{"compound": "chalcopyrite MgSiN2", "space_group": "I-42d", "system": "-2.4% biaxial strain in the (001) plane", "method": "DFT (r2SCAN)", "energy relative to the unstrained cell [meV/atom]": 7.680, "mean in-plane stress, positive in tension [GPa]": -4.897}